Computed values

r2SCAN meta-GGA run on LiCaAsO4 (P31c), (10-11)-oriented surface finished: surface energy = 0.78 J/m2
r2SCAN meta-GGA run on ordered CoFe2Te0.5Se2.5 (P-6m2), (10-12)-oriented surface finished: surface energy = 0.34 J/m2